First-principles data

compound, space group, case, theory, result
Ba2Sb2Te, "I4/mmm, tetragonal", 121Sb Mössbauer effect, r2SCAN+rVV10, antimony isomer shift referenced to InSb -1.24 mm/s; electric quadrupole interaction parameter eQV_zz for antimony 22.36 mm/s; Vzz(Sb) -51.0 ×10²¹ V/m²; EFG asymmetry parameter η at the Sb site 0.00
La4Cu2N, I4/mmm, -, r²SCAN, absorption cross section per unit volume of a small sphere in water from 400 to 700 nm 23 μm²/μm³; absorption cross section per unit volume of a small sphere in water from 700 to 1350 nm 7.9 μm²/μm³
Na2TlInSe4, "I-4, tetragonal", -, r2SCAN+rVV10 shifted to the HSE06 gap, refractive index perpendicular to the c axis at 589 nm 2.76; refractive index along the c axis at 589 nm 2.71
SrLa2GeN, "P4/mmm, tetragonal", -, r2SCAN+rVV10, B0 70 GPa
C18H14N2, "Pc, monoclinic", -, r2SCAN+rVV10, E_form -0.01 eV per atom
Li2Cr3(P2O7)2, P-1, -, r2SCAN+U, electron effective mass along [10−1] 5.3 m_e; me* at 6° from b 16 m_e
ZrPd8Cu2, "C2/m, monoclinic", -, r²SCAN, absorption cross section per unit volume of a small sphere in water from 400 to 700 nm 14 μm²/μm³; absorption cross section per unit volume of a small sphere in water from 700 to 1350 nm 3.4 μm²/μm³
MnPdPtAl, "F-43m, cubic", -, r²SCAN, dNN(Mn–Pd) 2.67 Å; dNN(Mn–Pt) 2.67 Å; dNN(Pd–Al) 2.67 Å